We ran r²SCAN with HSE06 band edges on interstitial B in γ-BiB3O6 (P21/c) (in the growth that favours it most) (remark: further charges may be stable) and found that its energy of formation for net charge +3 with the electron chemical potential at the VBM is -5.03 eV.